compound, space group, case, functional, result
orthorhombic Au6 Ga3 Nb1 Ta2, Cmmm, -, DFT (r2SCAN), E_f -0.08 eV/atom
trigonal Lu2 O2 Te1, P-3m1, -, DFT-LDA, computed lowest direct band-gap energy E_dir 0.310 eV
V5Mo2, I4/mmm, on the lattice of Ta5Mo2, DFT (PBEsol), N(E) within ~0.2 eV of EF 1.657 states/eV per atom
monoclinic Cd1 Mg1 S2 Se2 Zn2, Pm, -, hybrid DFT (HSE06), mh* (harmonic average over directions) 0.400 m₀; shear modulus (VRH average) 23.52 GPa; Young's modulus E in the Hill approximation 62.45 GPa; maximum zone-centre vibrational frequency of the computational cell 342.6 cm^-1; enthalpy of mixing ΔH_mix from the Pm end members MgCd₃S₂Se₂ and MgZn₃S₂Se₂ -0.880 meV/atom; Poisson's ratio (Hill) 0.328